- SiCl(CH₃)₃ + CH₃ → SiCl(CH₂)(CH₃)₂ + CH₄ (abstraction, gas phase): ωB97X-D3(BJ) doublet TS entropy relative to isolated reactants (T = 298 K, p = 1 bar) -123.1 J/(mol K), ZPE contribution to ΔH‡ relative to the separated reactants on the doublet surface -2.3 kJ/mol
- Al≡Si3 in place of •C≡Si3 near the {0001} 4H-SiC–SiO₂ interface, 0.9 Å into the 4H-SiC from interface 2, the C face, (000-1), of 4H-SiC against SiO2: HSE06 (remark: one site in one model; its depth differs with its charge; this method missed its lab check) isotropic Si-29 hyperfine coupling constant of the atom with the largest spin density, charge state +1 -466.1 MHz